{"formula": "BaNi2Ge2", "sg": "Pnma", "xc": "DFT (r2SCAN)", "shear modulus G [GPa]": 35.3, "Young's modulus [GPa]": 89.8, "Poisson's coefficient ν": 0.27, "density [g/cm3]": 6.48, "bulk modulus [GPa]": 61.6, "AU": 0.78}
{"formula": "NbOI2Br", "sg": "C2, monoclinic", "xc": "r2SCAN+rVV10", "shear modulus G [GPa]": 11.0, "Young's modulus [GPa]": 27.1, "Poisson's coefficient ν": 0.24, "density [g/cm3]": 4.94, "bulk modulus [GPa]": 14.9, "AU": 1.9}
{"formula": "LuTa7O19", "sg": "P-6c2, hexagonal", "xc": "DFT (r2SCAN)", "shear modulus G [GPa]": 59.6, "Young's modulus [GPa]": 163, "Poisson's coefficient ν": 0.37, "density [g/cm3]": 8.75, "bulk modulus [GPa]": 202, "AU": 2.4}
{"formula": "Fe2Pd9Au", "sg": "P4/mmm", "xc": "DFT (r2SCAN)", "shear modulus G [GPa]": 60.7, "Young's modulus [GPa]": 164, "Poisson's coefficient ν": 0.35, "density [g/cm3]": 11.9, "bulk modulus [GPa]": 182, "AU": 0.82}
{"formula": "Na2LiGaAs2", "sg": "Cmce, orthorhombic", "xc": "DFT (r2SCAN)", "shear modulus G [GPa]": 25.4, "Young's modulus [GPa]": 62.0, "Poisson's coefficient ν": 0.22, "density [g/cm3]": 3.67, "bulk modulus [GPa]": 37.1, "AU": 0.33}
{"formula": "Ruddlesden–Popper K2La2Ti3O10", "xc": "DFT (r2SCAN)", "shear modulus G [GPa]": 60.3, "Young's modulus [GPa]": 154, "Poisson's coefficient ν": 0.28, "density [g/cm3]": 4.89, "bulk modulus [GPa]": 112, "AU": 1.0}
{"formula": "gadolinium dihydride (GdH2)", "sg": "Fm-3m, cubic", "xc": "DFT (r2SCAN)", "shear modulus G [GPa]": 51.1, "Young's modulus [GPa]": 126, "Poisson's coefficient ν": 0.24, "density [g/cm3]": 7.15, "bulk modulus [GPa]": 80.2, "AU": 0.58, "measured": "density 7.08 g/cm³"}
{"formula": "LaCoCuGe2", "sg": "I-4m2", "xc": "DFT (r2SCAN)", "shear modulus G [GPa]": 66.3, "Young's modulus [GPa]": 164, "Poisson's coefficient ν": 0.23, "density [g/cm3]": 7.54, "bulk modulus [GPa]": 103, "AU": 0.31}
{"formula": "Tl2(IO3)3", "sg": "P-1, triclinic", "xc": "DFT (r2SCAN)", "shear modulus G [GPa]": 15.6, "Young's modulus [GPa]": 39.8, "Poisson's coefficient ν": 0.28, "density [g/cm3]": 6.29, "bulk modulus [GPa]": 29.6, "AU": 0.42}
{"formula": "Ti3CrIr2", "sg": "Cmmm, orthorhombic", "xc": "DFT (r2SCAN)", "shear modulus G [GPa]": 112, "Young's modulus [GPa]": 289, "Poisson's coefficient ν": 0.29, "density [g/cm3]": 11.2, "bulk modulus [GPa]": 228, "AU": 0.11}
{"formula": "CuF2·2H2O", "sg": "C2/m, monoclinic", "xc": "r2SCAN+rVV10", "shear modulus G [GPa]": 18.9, "Young's modulus [GPa]": 50.2, "Poisson's coefficient ν": 0.33, "density [g/cm3]": 3.15, "bulk modulus [GPa]": 33.7, "AU": 4.0, "measured": "density 2.93 g/cm³ (monoclinic, 298 K)"}
{"formula": "PrZnSbO", "sg": "P4/nmm, tetragonal", "xc": "DFT (r2SCAN)", "shear modulus G [GPa]": 27.6, "Young's modulus [GPa]": 73.1, "Poisson's coefficient ν": 0.32, "density [g/cm3]": 6.75, "bulk modulus [GPa]": 66.6, "AU": 1.8}
{"formula": "Mg2CoGe2", "sg": "C2/m, monoclinic", "xc": "DFT (r2SCAN)", "shear modulus G [GPa]": 42.0, "Young's modulus [GPa]": 107, "Poisson's coefficient ν": 0.28, "density [g/cm3]": 5.02, "bulk modulus [GPa]": 79.5, "AU": 0.77}
{"formula": "ordered Hf0.5Ti1.5Pd", "sg": "P4mm, tetragonal", "xc": "DFT (r2SCAN)", "shear modulus G [GPa]": 58.1, "Young's modulus [GPa]": 154, "Poisson's coefficient ν": 0.33, "density [g/cm3]": 8.83, "bulk modulus [GPa]": 149, "AU": 1.4}
{"formula": "MnCo8", "sg": "I4/mmm, tetragonal", "xc": "DFT (r2SCAN)", "shear modulus G [GPa]": 81.1, "Young's modulus [GPa]": 214, "Poisson's coefficient ν": 0.32, "density [g/cm3]": 8.71, "bulk modulus [GPa]": 195, "AU": 2.3}
{"formula": "half-Heusler TiIrAs", "sg": "F-43m, cubic", "xc": "DFT (r2SCAN)", "shear modulus G [GPa]": 69.8, "Young's modulus [GPa]": 186, "Poisson's coefficient ν": 0.33, "density [g/cm3]": 10.2, "bulk modulus [GPa]": 185, "AU": 0.29}
{"formula": "BaMg2Bi2", "sg": "P-3m1, trigonal", "xc": "r2SCAN+rVV10", "shear modulus G [GPa]": 24.8, "Young's modulus [GPa]": 60.8, "Poisson's coefficient ν": 0.22, "density [g/cm3]": 5.93, "bulk modulus [GPa]": 36.8, "AU": 0.39, "measured": "density 5.95 g/cm³ (Al2CaSi2 type, X-ray density)"}
{"formula": "Y4ScAg5", "sg": "P4/mmm, tetragonal", "xc": "DFT (r2SCAN)", "shear modulus G [GPa]": 30.8, "Young's modulus [GPa]": 81.2, "Poisson's coefficient ν": 0.32, "density [g/cm3]": 6.78, "bulk modulus [GPa]": 75.0, "AU": 0.16}
{"formula": "La2Pd3PtSn2", "sg": "P3m1, trigonal", "xc": "DFT (r2SCAN)", "shear modulus G [GPa]": 34.1, "Young's modulus [GPa]": 91.1, "Poisson's coefficient ν": 0.33, "density [g/cm3]": 9.63, "bulk modulus [GPa]": 87.2, "AU": 0.26}
{"formula": "ScMgIn", "sg": "P63/mmc", "xc": "DFT (r2SCAN)", "shear modulus G [GPa]": 44.2, "Young's modulus [GPa]": 107, "Poisson's coefficient ν": 0.21, "density [g/cm3]": 4.58, "bulk modulus [GPa]": 62.5, "AU": 0.02}
{"formula": "C5H11MnNO6", "sg": "Cc, monoclinic", "xc": "r2SCAN+U+rVV10", "shear modulus G [GPa]": 9.1, "Young's modulus [GPa]": 24.4, "Poisson's coefficient ν": 0.34, "density [g/cm3]": 1.77, "bulk modulus [GPa]": 24.1, "AU": 2.3}
{"formula": "potassium strontium carbonate fluoride (KSr(CO3)F)", "sg": "P-6m2, hexagonal", "xc": "DFT (r2SCAN)", "shear modulus G [GPa]": 23.8, "Young's modulus [GPa]": 61.7, "Poisson's coefficient ν": 0.29, "density [g/cm3]": 3.04, "bulk modulus [GPa]": 49.9, "AU": 0.77}
{"formula": "Ba9Sn3N2", "sg": "P-3m1, trigonal", "xc": "DFT (r2SCAN)", "shear modulus G [GPa]": 18.3, "Young's modulus [GPa]": 44.3, "Poisson's coefficient ν": 0.21, "density [g/cm3]": 5.26, "bulk modulus [GPa]": 25.3, "AU": 0.07}
{"formula": "Sc4SnN2S", "sg": "P-6m2", "xc": "DFT (r2SCAN)", "shear modulus G [GPa]": 92.0, "Young's modulus [GPa]": 223, "Poisson's coefficient ν": 0.21, "density [g/cm3]": 4.75, "bulk modulus [GPa]": 130, "AU": 0.01}
{"formula": "Hf4CN", "sg": "I41md, tetragonal", "xc": "DFT (r2SCAN)", "shear modulus G [GPa]": 106, "Young's modulus [GPa]": 268, "Poisson's coefficient ν": 0.27, "density [g/cm3]": 12.9, "bulk modulus [GPa]": 194, "AU": 1.0}
{"formula": "Zr6PtSb2", "sg": "P-62m", "xc": "DFT (r2SCAN)", "shear modulus G [GPa]": 64.2, "Young's modulus [GPa]": 164, "Poisson's coefficient ν": 0.28, "density [g/cm3]": 8.26, "bulk modulus [GPa]": 125, "AU": 0.19}
{"formula": "Y2ZrCo2", "sg": "Immm, orthorhombic", "xc": "DFT (r2SCAN)", "shear modulus G [GPa]": 32.7, "Young's modulus [GPa]": 85.8, "Poisson's coefficient ν": 0.31, "density [g/cm3]": 6.21, "bulk modulus [GPa]": 73.0, "AU": 1.1}
{"formula": "Cu5GaAl2", "sg": "I4/mmm, tetragonal", "xc": "DFT (r2SCAN)", "shear modulus G [GPa]": 45.4, "Young's modulus [GPa]": 123, "Poisson's coefficient ν": 0.36, "density [g/cm3]": 7.33, "bulk modulus [GPa]": 142, "AU": 12}
{"formula": "ZrTa4Nb", "sg": "P-3m1, trigonal", "xc": "DFT (r2SCAN)", "shear modulus G [GPa]": 50.2, "Young's modulus [GPa]": 137, "Poisson's coefficient ν": 0.37, "density [g/cm3]": 13.5, "bulk modulus [GPa]": 173, "AU": 0.12}
{"formula": "BaNiGe2", "sg": "R-3m, rhombohedral", "xc": "DFT (r2SCAN)", "shear modulus G [GPa]": 36.5, "Young's modulus [GPa]": 93.7, "Poisson's coefficient ν": 0.28, "density [g/cm3]": 6.43, "bulk modulus [GPa]": 71.5, "AU": 1.9}
{"formula": "Cu2ZnO4", "sg": "Fd-3m", "xc": "DFT (r2SCAN)", "shear modulus G [GPa]": 69.8, "Young's modulus [GPa]": 186, "Poisson's coefficient ν": 0.33, "density [g/cm3]": 6.03, "bulk modulus [GPa]": 185, "AU": 0.40}
{"formula": "VFeIrGa", "sg": "F-43m, cubic", "xc": "DFT (r2SCAN)", "shear modulus G [GPa]": 78.6, "Young's modulus [GPa]": 210, "Poisson's coefficient ν": 0.34, "density [g/cm3]": 11.6, "bulk modulus [GPa]": 214, "AU": 1.8}